Computed values

MACE-MPA-0 (machine-learned potential) gives a sheet of GeSb2Te4 (+2% uniaxial strain along a shortest lattice vector) a strain energy of 1.596 meV per atom and a uniaxial stress (tension positive) of 1.101 N/m.
PET-OMat-S (machine-learned potential) predicts that Si5Ge6C (space group P3m1, No. 156) (-1.5% uniaxial strain along [0001]) has a strain energy of 2.356 meV per atom and a uniaxial stress σ (positive in tension) of -2.454 GPa.
PET-OMat-S (machine-learned potential) predicts that intermetallic V3Ta5 (space group P4/mmm, No. 123) (-1% biaxial strain in the (001) plane) has a strain energy of 1.960 meV per atom and a mean in-plane stress (negative in compression) of -1.910 GPa.
r2SCAN predicts that Ag4Sn (space group C2/m) (+2.4% biaxial strain in the (100) plane) (remark: doubtful) has a strain energy of 4.715 meV per atom.
PET-OMat-S (machine-learned potential) predicts that hafnium manganese carbide (HfMnC) (space group P-62m, No. 189) (-2.4% biaxial strain in the (0001) plane) has a strain energy of 20.54 meV per atom and a mean in-plane stress (negative in compression) of -12.20 GPa.
PET-MAD-S 1.6+D3(BJ) (machine-learned potential) gives Mg2Cd3Se3Te2 (space group R3m, No. 160) (-1.5% biaxial strain in the (10-10) plane) a strain energy of 2.797 meV per atom and a mean in-plane stress (negative in compression) of -0.994 GPa.
PBEsol gives Ruddlesden-Popper Ba4Zr3S10 (space group I4/mmm, No. 139) (-1.5% uniaxial strain along [110]) a strain energy of 1.517 meV per atom and a uniaxial stress σ (positive in tension) of -1.271 GPa.
PBEsol gives magnesium zinc selenide (MgZnSe2) (space group P-6m2, No. 187) (+1% uniaxial strain along [0001]) a strain energy of 0.384 meV per atom and a uniaxial stress σ (positive in tension) of 0.581 GPa.
MACE-MPA-0 (machine-learned potential) gives intermetallic TiCoCu (space group I4mm, No. 107) (+2.4% biaxial strain in the (001) plane) a strain energy of 13.22 meV per atom and a mean in-plane stress (negative in compression) of 6.648 GPa.
r2SCAN predicts that uranium cobalt silicide (U2Co3Si) (space group P6_3/mmc, No. 194) (+3.6% biaxial strain in the (0001) plane) (remark: doubtful) has a strain energy of 32.55 meV per atom and a mean in-plane stress (negative in compression) of 9.697 GPa.
SevenNet-l3i5 (machine-learned potential) gives intermetallic Co2RuNi2Al5 (space group P4mm, No. 99) (-3% uniaxial strain along [001]) a strain energy of 4.974 meV per atom and a uniaxial stress σ (positive in tension) of -4.500 GPa.
PET-MAD-S 1.6 (machine-learned potential) gives ScNi2Si3 (space group I4/mmm) (+1% uniaxial strain along [100]) a strain energy of 0.778 meV per atom and a uniaxial stress σ (positive in tension) of 1.790 GPa.